1. strontium ruthenium zinc hydride SrRuZnH₆ in R3m: GGA-PBEsol minimum optical phonon frequency ω_min at the Γ point (imaginary modes negative) 91.84 cm^-1, one-third of the trace of the high-frequency dielectric tensor 5.406, isotropically averaged refractive index n(λ → ∞) 2.325, optical birefringence (extraordinary minus ordinary) -0.394
2. intermetallic CaLa₂Zn in P4/mmm, (100) in-plane biaxial strain of +1.6%, no out-of-plane cell relaxation: PET-OMat-S (machine-learned potential) minimum optical phonon frequency ω_min at the Γ point (imaginary modes negative) 69.64 cm^-1
3. Mg₂Zn₂S₃Te in Amm2: r2SCAN meta-GGA minimum optical phonon frequency ω_min at the Γ point (imaginary modes negative) 53.38 cm^-1, one-third of the trace of the high-frequency dielectric tensor 5.055, isotropically averaged refractive index n(λ → ∞) 2.248
4. BaHBrCl in Pm, at 2 GPa: HISS+SOC minimum optical phonon frequency ω_min at the Γ point (imaginary modes negative) 51.44 cm^-1
5. intermetallic Ti₂NiPdGa₂ in P6̄m2, at 12 GPa: HSEsol minimum optical phonon frequency ω_min at the Γ point (imaginary modes negative) 33.22 cm^-1
6. molybdenum iron aluminum nitride MoFe₂AlN in P4/mmm: r2SCAN meta-GGA minimum optical phonon frequency ω_min at the Γ point (imaginary modes negative) 130.8 cm^-1
7. intermetallic TiTa₇ in P4/mmm: GGA-PBEsol minimum optical phonon frequency ω_min at the Γ point (imaginary modes negative) 80.70 cm^-1
8. intermetallic Mg₄LaCd in P4/mmm: MACE-MPA-0 (machine-learned potential) minimum optical phonon frequency ω_min at the Γ point (imaginary modes negative) 58.72 cm^-1
9. tantalum oxide TaO₂ in P4₂/mnm, constrained to the VO₂ lattice: GGA-PBEsol minimum optical phonon frequency ω_min at the Γ point (imaginary modes negative) -262.2 cm^-1
10. CuAl2-type Ta₂Ni in I4/mcm, +1.5% biaxial strain parallel to (001): HSE06 hybrid DFT minimum optical phonon frequency ω_min at the Γ point (imaginary modes negative) 56.12 cm^-1
11. vanadium molybdenum tantalum sulfide VMo₂TaS₈ in Pmm2: rVV10 minimum optical phonon frequency ω_min at the Γ point (imaginary modes negative) 23.71 cm^-1
12. beryllium zinc sulfide BeZn₄S₅ in I4̄m2, (001) in-plane biaxial strain of +2.4%, no out-of-plane cell relaxation: r2SCAN meta-GGA minimum optical phonon frequency ω_min at the Γ point (imaginary modes negative) 73.05 cm^-1, one-third of the trace of the high-frequency dielectric tensor 5.321, isotropically averaged refractive index n(λ → ∞) 2.307, optical birefringence (extraordinary minus ordinary) -0.005
13. HfSn₂GeO₈ in Cmm2: SevenNet-l3i5 (machine-learned potential) minimum optical phonon frequency ω_min at the Γ point (imaginary modes negative) 102.2 cm^-1
14. SnPtS₂Se₂ in P3m1: rVV10 minimum optical phonon frequency ω_min at the Γ point (imaginary modes negative) 28.62 cm^-1
15. cesium sodium mercury antimonide Cs₂Na₂HgSb₂ in R3̄m, constrained to the Cs₂Na₂HgAs₂ lattice: PET-OMat-S+D3(BJ) (machine-learned potential) minimum optical phonon frequency ω_min at the Γ point (imaginary modes negative) 26.68 cm^-1
16. scandium yttrium nitride Sc₂YN₃ in Immm: DFT-LDA minimum optical phonon frequency ω_min at the Γ point (imaginary modes negative) 150.2 cm^-1
17. Cu₃Sc₃SiSe₈ in P4̄, (001) in-plane biaxial strain of -3.6%, no out-of-plane cell relaxation: HSE06 hybrid DFT minimum optical phonon frequency ω_min at the Γ point (imaginary modes negative) 19.10 cm^-1
18. Sr₂SeTe in R3̄m: GGA-PBEsol minimum optical phonon frequency ω_min at the Γ point (imaginary modes negative) 97.75 cm^-1, one-third of the trace of the high-frequency dielectric tensor 5.914, isotropically averaged refractive index n(λ → ∞) 2.432, optical birefringence (extraordinary minus ordinary) -0.012
19. L12 MnNi3 in Pm-3m, -2% uniaxial strain along [110]: GGA-PBEsol minimum optical phonon frequency ω_min at the Γ point (imaginary modes negative) 220.8 cm^-1
20. intermetallic TiCr₃Al₂ in P4/mmm: PET-OMat-S (machine-learned potential) minimum optical phonon frequency ω_min at the Γ point (imaginary modes negative) 147.9 cm^-1
21. intermetallic NbIr in P2/m: PET-OMat-S (machine-learned potential) minimum optical phonon frequency ω_min at the Γ point (imaginary modes negative) 77.59 cm^-1
22. lanthanum copper nickel phosphide LaCuNiP₂ in I4̄m2: HSE06 hybrid DFT (remark: doubtful: it relaxed to a cell whose proportions differ from the given one's by over 8%) minimum optical phonon frequency ω_min at the Γ point (imaginary modes negative) -26.50 cm^-1
23. potassium lead iridium hydride KPbIrH₆ in P3m1: r2SCAN meta-GGA minimum optical phonon frequency ω_min at the Γ point (imaginary modes negative) 59.47 cm^-1, one-third of the trace of the high-frequency dielectric tensor 4.932, isotropically averaged refractive index n(λ → ∞) 2.221, optical birefringence (extraordinary minus ordinary) -0.492
24. calcium niobium tin oxide Ca₃NbSn₂O₉ in P3̄m1: GGA-PBEsol minimum optical phonon frequency ω_min at the Γ point (imaginary modes negative) -211.9 cm^-1